Simulation summary

r²SCAN shifted to the HSE06 gap + spin-orbit coupling gives Fr3IF2 [Immm] a photon energy hν at the 1 per micron onset of direct absorption of 4.52 eV, a calculated absorption onset relative to the band gap of 0.12 eV, a photon energy hν at the 10 per micron onset of direct absorption of 5.61 eV, an absorption coefficient at 589 nm from direct transitions of 0.00 per μm and a η_max of an ideal 0.5 μm thick solar cell (direct transitions only) of 0.0 %.